How well do first-principles methods describe Ho2CdS4 spinel?

Density. Calculations give 5.4 g/cm³ with r²SCAN and 5.47 g/cm³ with r2SCAN+rVV10. Measurements give 5.35 g/cm³ (spinel, calculated from lattice parameter) and 5.28 g/cm³ (spinel, directly measured density).